Task: estimate the rev-vdW-DF2 result for the reaction MoO2Cl2* + H* → MoO2Cl* + HCl* on Si-terminated tetragonal MoSi2(112) (remark: this method missed its lab check; a lower path, on which other bonds change too, may exist; only an estimate, as no saddle converged).
Answer: activation energy relative to the separately adsorbed reactants 2.20 eV

Task: estimate the optB88-vdW//rev-vdW-DF2 result for the reaction TiI4* + SiH3* → TiI3* + SiH3I* on Si/Ti-terminated C54-TiSi2(131) (axes a < b < c) (remark: the same calculation in rev-vdW-DF2 missed its lab check; the saddle has no imaginary mode on a rigid slab).
Answer: activation energy relative to the separately adsorbed reactants 1.19 eV

Q: What does optB88-vdW//rev-vdW-DF2 give for the CH2CN + O → CHCN + OH reaction with all species adsorbed on Cu(111) (remark: the same calculation in rev-vdW-DF2 missed its lab check)?
A: The activation energy relative to the separately adsorbed reactants is 0.90 eV.

Task: estimate the rev-vdW-DF2 result for the reaction RhCp(CO)2* + O* → Rh(CO)2* + cyclo[CH(O)CHCHCHCH]* on Rh(111) (remark: this method missed its lab check; only an estimate, as no saddle converged).
Answer: activation energy relative to the separately adsorbed reactants 1.92 eV